DFT results

At the PBE level, BaCsNbSe₄ [P2₁/m] shows a ρ of 4.21 g cm⁻³, a decomposition energy (negative if stable) of -42 meV atom⁻¹ and a cohesive energy E_c of 4.22 eV per atom.

At the PBE level, Eu₂F₂N [P-3m1] shows a volume per atom of 16.2 Å3/atom.

According to r2SCAN, B₄CeFe [Cmmm] has a largest site-resolved magnetic moment of 1.87 μ_B, a magnetization of 0.00 T, a magnitude of the spin polarization at the Fermi level of 0.0 % and an energy by which FM order is favored over the best competing order of -6 meV per magnetic atom.

At the r2SCAN level, F₂Mn₂OSe₂Sr₂ [I4/mmm] shows a largest site-resolved magnetic moment of 3.94 μ_B, a magnetization of 0.00 T and an energy by which FM order is favored over the best competing order of -161 meV per magnetic atom.

At the r2SCAN level, Li5Mn3F12 [P-1] shows a largest site-resolved magnetic moment of 3.97 μ_B, a magnetization of 0.00 T and an energy by which FM order is favored over the best competing order of -4 meV per magnetic atom.

According to r2SCAN, the (1 1 1) surface plane of BMoNb [Cmcm] has a surface energy σ of 3.03 J/m2.

At the r2SCAN level, AuNaSe [Cmcm] shows a magnetic moment per atom of 0.00 Bohr magnetons per atom.

At the PBE level, GdSc₂ [P6/mmm] shows a largest site-resolved magnetic moment of 7.17 μ_B, a magnetization of 0.00 T, a magnitude of the spin polarization at the Fermi level of 0.0 % and an energy by which FM order is favored over the best competing order of -49 meV per magnetic atom.

At the r2SCAN level, Cr₃Hf₂Re [P6₃/mmc] shows a largest site-resolved magnetic moment of 1.45 μ_B, a magnetization of 0.02 T, a magnitude of the spin polarization at the Fermi level of 8 % and an energy by which FM order is favored over the best competing order of -10.6 meV per magnetic atom.

According to r2SCAN, LuMnPO [P4/nmm] has a magnetic moment per atom of 0.00 Bohr magnetons per atom.

At the HSE06 level, Au₂BrRb₃ [I4/mmm] shows a calculated E_g of 3.09 eV.

At the r2SCAN level, ZrFe4As2 [P42/mnm] shows a largest site-resolved magnetic moment of 2.63 μ_B, a magnetization of 1.16 T, a magnitude of the spin polarization at the Fermi level of 52 % and an energy by which FM order is favored over the best competing order of 53 meV per magnetic atom.

According to PBEsol+U+V (U and V by linear response), Fe₂O₇P₂ [C2/m] (element: Fe) has a PBEsol+U+V band gap of 4.61 eV.

At the r²SCAN+rVV10 level, CsRbTe₃ [Cmc2₁] shows a formation energy of -0.89 eV per atom.

According to r2SCAN, YFeAl [R-3m] has a volume per atom of 18.5 Å3/atom.

According to r2SCAN, FeSi2S5 [C2221] has a magnetic moment per atom of 0.00 Bohr magnetons per atom.